DFT-PBEsol run on ScGeSe in P4/nmm, neutral Se interstitial, 24-atom cell finished: DOS within ~0.4 eV of E_F = 0.246 states/eV per atom
DFT-r2SCAN run on Li₈Pb₃ (110) in C2/m, no. 12, d_slab = 12.1 Å finished: DOS within ~0.2 eV of E_F = 0.247 states/eV per atom
HSE12s run on K₃CrH₆ (110) in Fm-3m, no. 225, d_slab = 8.9 Å finished: IP = 5.41 eV
DFT-r2SCAN run on Ba₂Sr₂Ca₃ in R-3m, no. 166, lanthanum substitutional on calcium (La_{Ca}) (next to 3 Ba, 1 Ca and 4 Sr), 1/12 substitution finished: a = 6.655 Å, lattice constant c = 28.43 Å, average distance from the dopant site to its 8 nearest neighbors = 4.005 Å, per-atom volume change ΔV/V_0 = -0.875 %
r2SCAN+SOC run on In₄AlAsSb₄ in Imm2, no. 44, germanium substitutional on antimony (Ge_{Sb}) (site 2 of 4), 1/12 substitution (remark: doubtful: it includes the strain energy of another functional's geometry) finished: substitutional energy = 0.92 eV
DFT-PBEsol run on Ni₃GeSe₄ (100) in I-42m, no. 121, d_slab = 10.7 Å finished: workfunction = 4.70 eV
DFT-PBEsol run on barium hexafluorostannate (001) in Fm-3m, no. 225, d_slab = 13.6 Å finished: IP = 8.73 eV
r2SCAN0 run on CaBe₂N₂ in I4/mcm, no. 140, phosphorus substitutional on nitrogen (P_{N}), 1/16 substitution finished: calculated largest energy gap near the Fermi level = 4.126 eV, calculated energy separation between the highest filled and lowest empty states = 4.126 eV